DFT results

Compound & Case & Theory & Bader charge of O (ground state) [e] & Bader charge of O (with the core hole, counting its charge) [e] & Adsorbate's gain of Bader electrons with the core hole (which overstates the charge transfer) \\
\hline
(101) surface of α-cristobalite SiO$_{2}$ with a single-silanol density of 4.9 nm⁻² & O atom (in a molecule with no bond to the surface; bonded to C and Si; accepting an H bond from O) of intact adsorbed (3-aminopropyl)triethoxysilane, surface coverage 0.61 nm⁻² & r²SCAN on r²SCAN+rVV10 geometries & -1.38 & -0.79 & 0.07 \\